Simulation summary

Crystal; Space group; Case; Method; Remark; Result
CaLaAgGa; F-43m; on the lattice of CaLaCuGa; r2SCAN; -; "mean distance to the closest neighbouring atom 3.171 Å; mean distance between the silver site and the 8 closest atoms 3.171 Å"
rhombohedral BaTiO₃; -; -2.4% [11̄00] uniaxial strain, lateral dimensions fixed; r2SCAN; -; "mean distance to the closest neighbouring atom 2.069 Å; shortest O nearest-neighbour distance 1.890 Å; largest O–ligand distance in the first coordination shell 1.917 Å"
SnFBr; C2/m; -; rVV10; doubtful; "mean distance to the closest neighbouring atom 2.566 Å; shortest Sn nearest-neighbour distance 2.373 Å; largest Sn–ligand distance in the first coordination shell 2.373 Å"
Cd2 Zn1; #12; lattice parameters set to Au₂Zn values; PBEsol; -; "mean distance to the closest neighbouring atom 2.703 Å; mean distance between the cadmium site and the 12 closest atoms 2.855 Å"
Be1 Cd1 Hg1 Te3; #44; lattice parameters set to BeHgZnTe₃ values; HSE06; -; "mean distance to the closest neighbouring atom 2.604 Å; mean distance between the cadmium site and the 4 closest atoms 2.750 Å"
MgZn2S3; I-4m2; +0.75% shear strain between [001] and [110]; r2SCAN; -; "mean distance to the closest neighbouring atom 2.356 Å; shortest S nearest-neighbour distance 2.341 Å; largest S–ligand distance in the first coordination shell 2.428 Å"
Ag5 Ba2 La1 S1 Se5; #8; (010) biaxial strain, ε_∥ = +1%, ε_⊥ = 0; r2SCAN; -; "mean distance to the closest neighbouring atom 2.752 Å; shortest Ba nearest-neighbour distance 3.308 Å; largest Ba–ligand distance in the first coordination shell 3.399 Å"
As3 Bi1 Cd2 Pb2; #5; lattice parameters set to Cd₂Sn₂BiAs₃ values; r2SCAN; -; "mean distance to the closest neighbouring atom 2.660 Å; mean distance between the lead site and the 4 closest atoms 2.765 Å"
Co1 Mn1; #221; (110) biaxial strain, ε_∥ = +3.6%, ε_⊥ = 0; r2SCAN; -; "mean distance to the closest neighbouring atom 2.490 Å; shortest Co nearest-neighbour distance 2.490 Å; largest Co–ligand distance in the first coordination shell 2.549 Å"
MgZnSe2; P-4m2; +2.25% shear strain between [100] and [001]; r2SCAN; -; "mean distance to the closest neighbouring atom 2.487 Å; shortest Se nearest-neighbour distance 2.464 Å; largest Se–ligand distance in the first coordination shell 2.562 Å"
Ga1 In1 S1 Se1; #186; strained +1.5% in shear between [11̄00] and [0001]; HSE06+D3; -; "mean distance to the closest neighbouring atom 2.491 Å; shortest Se nearest-neighbour distance 2.587 Å; largest Se–ligand distance in the first coordination shell 2.588 Å"
Al1 Hf1 V1; #129; lattice parameters set to HfVGa values; PBEsol; -; "mean distance to the closest neighbouring atom 2.630 Å; mean distance between the aluminum site and the 9 closest atoms 2.671 Å"
B1 Hf2 Se1; #160; lattice parameters set to Hf₂CSe values; PBEsol; -; "mean distance to the closest neighbouring atom 2.407 Å; mean distance between the boron site and the 6 closest atoms 2.316 Å"
ZnPbBi2; I-42d; on the lattice of ZnSnBi2; r2SCAN; -; "mean distance to the closest neighbouring atom 2.759 Å; mean distance between the lead site and the 4 closest atoms 2.978 Å"
Cu1 Pd2 Zr1; #139; lattice parameters set to ZrPd₂Au values; r2SCAN; -; "mean distance to the closest neighbouring atom 2.869 Å; mean distance between the copper site and the 12 closest atoms 2.870 Å"
Ti3N2; R-3m; on the lattice of Hf3N2; r2SCAN; -; "mean distance to the closest neighbouring atom 2.146 Å; average distance from the Ti site to its first coordination shell 2.193 Å"
Hf2 Rh1 Zr3; #166; lattice parameters set to Hf₂Ti₃Rh values; r2SCAN; -; "mean distance to the closest neighbouring atom 2.716 Å; mean distance between the zirconium site and the 12 closest atoms 2.906 Å"
N3 V4; #139; lattice parameters set to Nb₄N₃ values; r2SCAN; -; "mean distance to the closest neighbouring atom 2.063 Å; average distance from the V site to its first coordination shell 2.164 Å"
Al1 Mg1 Zr2; #47; lattice parameters set to Zr₂ZnAl values; r2SCAN; -; "mean distance to the closest neighbouring atom 2.937 Å; mean distance between the magnesium site and the 12 closest atoms 3.007 Å"
O2 Zn1; #205; (110) biaxial strain, ε_∥ = +1%, ε_⊥ = 0; r2SCAN; -; "mean distance to the closest neighbouring atom 1.693 Å; shortest O nearest-neighbour distance 1.485 Å; largest O–ligand distance in the first coordination shell 1.485 Å"
Ge2 O8 Ti1 Zr1; #35; lattice parameters set to Hf₂ZrTiO₈ values; HSE06; -; "mean distance to the closest neighbouring atom 1.917 Å; mean distance between the germanium site and the 6 closest atoms 1.998 Å"
Bi1 Co4 Mn4 Sb3; #215; lattice parameters set to Mn₄Rh₄BiSb₃ values; PBEsol; -; "mean distance to the closest neighbouring atom 2.593 Å; mean distance between the cobalt site and the 8 closest atoms 2.619 Å"
Ca2 N4 Se1 Sr6; #160; (0001) biaxial strain, ε_∥ = +1.6%, ε_⊥ = 0; HSE06; -; "mean distance to the closest neighbouring atom 2.592 Å; shortest Ca nearest-neighbour distance 2.496 Å; largest Ca–ligand distance in the first coordination shell 2.714 Å"
LaAl; P63/mmc; on the lattice of SrAl; r2SCAN; -; "mean distance to the closest neighbouring atom 2.981 Å; mean distance between the lanthanum site and the 6 closest atoms 3.363 Å"